{"compound": "WSeTe", "system": "ultrathin sheet, two layers, turned 180°, Te over Se", "method": "HSE", "computed Eg (direct) [eV]": 1.384}
{"compound": "tin(IV) sulfide", "system": "ultrathin sheet, two layers, turned 180°, S over S", "method": "optB88-vdW", "computed Eg (direct) [eV]": 1.621}